Computed values

amorphous 2:1:1 indium-gallium-zinc oxide, O atom (bonded to 4 In; 2.86 Å from the defect) at interstitial H (charge -1; as H on metal; nearest metals Ga at 1.9 Å, In at 2.0 Å, Zn at 2.5 Å, In at 3.0 Å and In at 3.1 Å)
functional: LAK on r2SCAN geometries
remark: such values missed their lab check; a learned potential made the glass; usually not the lowest form at this charge
¹⁷O C_Q: 1.98 MHz